Calculated properties

CdIrF6 (R-3, rhombohedral) by TM -> net moment 0.1 μB/atom
CoPtBr6 (C2/m, monoclinic), ferromagnetic (110) sheets with alternating magnetization by DFT-LDA -> net moment 0.0 μB/atom
beta-Mn2V2O7 (C2/m), -1.6% biaxial strain in the (001) plane by GGA-PBEsol (remark: doubtful: it relaxed to a cell whose proportions differ from the given one's by over 8%) -> net moment 0.9 μB/atom
Fe5Si7 (I4mm, tetragonal) by r²SCAN -> net moment 0.4 μB/atom
TiMnTe4 (P-3m1, trigonal), -1.5% equibiaxial strain in (0001) by HSE -> net moment 0.5 μB/atom
Cu2MoCl6 (R3, rhombohedral) by HLE17 -> net moment 0.2 μB/atom
MnAuLi (I4mm, tetragonal), constrained to the MnAuAg lattice by rSCAN -> net moment 1.4 μB/atom
CoNi2Ga (P4/mmm, tetragonal) by DFT-LDA -> net moment 0.4 μB/atom
MnTiVSe4 (Cm), spins up-up-down-down by r²SCAN (remark: doubtful: the run may have ended in a false, metastable or unconverged electronic or spin state) -> net moment 0.0 μB/atom
IrNi6Au (P4/mmm) by HSE -> net moment 0.8 μB/atom
Co6BSnPb (F-43m, cubic) by mTASK -> net moment 1.0 μB/atom
Ti3Mg5 (Pmmm, orthorhombic) by GGA-PBEsol -> net moment 0.2 μB/atom
TiCo3B2 (P6/mmm, hexagonal) by PBEsol+SOC -> net moment 0.0 μB/atom
BaV3O8 (P21/m, monoclinic) by GGA-PBEsol -> net moment 0.1 μB/atom
V3S5Se (P3m1, trigonal) by DFT-LDA -> net moment 0.2 μB/atom
NpAl3 (Pm-3m, cubic), +4.5% strain applied along the [110] axis by GGA-PBEsol (remark: not the ground state) -> net moment 1.0 μB/atom